Calculated properties

- ScIrZn (#189): DFT (r2SCAN) volume 16 Å³/atom
- Cs2LiAgF4 (#82): DFT (r2SCAN) volume 19 Å³/atom
- InMoSbO6 (#102): DFT (r2SCAN) volume 12 Å³/atom
- Mg4AuZn (#97): DFT (r2SCAN) volume 20 Å³/atom